Q: What does r²SCAN give for Be5Te3Se2 (I-4m2) (remark: signs depend on the cell's orientation)?
A: The ionic contribution to the electro-optic coefficient r51 is -0.86 pm/V and the ionic contribution to the electro-optic coefficient r13 is -0.78 pm/V.

Task: estimate the r²SCAN result for zinc-blende AlP (F-43m) (remark: signs depend on the cell's orientation).
Answer: ionic contribution to the electro-optic coefficient r41 0.47 pm/V

Q: What does r²SCAN give for ordered BeTe0.5Se0.5 (I-42d) (remark: signs depend on the cell's orientation)?
A: The ionic contribution to the electro-optic coefficient r63 is -0.82 pm/V and the ionic contribution to the electro-optic coefficient r41 is -0.80 pm/V.

Task: estimate the r²SCAN result for Zn2GeSiN4 (P2_1) (remark: signs depend on the cell's orientation).
Answer: ionic contribution to the electro-optic coefficient r43 -0.16 pm/V, ionic contribution to the electro-optic coefficient r22 0.42 pm/V, ionic contribution to the electro-optic coefficient r61 -0.13 pm/V, ionic contribution to the electro-optic coefficient r12 -0.41 pm/V, ionic contribution to the electro-optic coefficient r41 -0.01 pm/V and ionic contribution to the electro-optic coefficient r63 0.02 pm/V

Q: What does r²SCAN give for Al2AsP (I-42d) (remark: signs depend on the cell's orientation)?
A: The ionic contribution to the electro-optic coefficient r41 is -0.51 pm/V and the ionic contribution to the electro-optic coefficient r63 is -0.52 pm/V.

Q: What does r²SCAN give for bertrandite (Be4Si2O7(OH)2) (remark: signs depend on the cell's orientation)?
A: The ionic contribution to the electro-optic coefficient r42 is -0.03 pm/V.